Calculated properties

Ta5Mo (P-3m1), (10-10) surface, 12.0 Å film; PET-OMat-S (machine-learned potential); surface energy 2.67 J/m²
Mg3PdAu (Cmcm), (110)-oriented surface, 9.0 Å film; PET-OMat-S (machine-learned potential); surface energy 0.94 J/m²
Ir3InAl2 (P4/mmm), (110) surface, 4.2 Å film; DFT-HSE06; work function 4.85 eV
CuCrO4 (C2/c), V_Cu^× center, 36-atom cell; DFT-PBEsol (remark: doubtful: the average over energy may be far from the value at the Fermi level itself, and can even change the other way); density of states within about 0.4 eV of the Fermi level 0.253 states/eV per atom